First-principles data

We ran GGA-PBEsol on Ba3GeO (Pm-3m) and found that its ΔH_f is -1.4 eV/atom.
We ran rMS-RPBEl on Sc4RuCo3 (P4/mmm) and found that its ΔH_f is -0.4 eV/atom.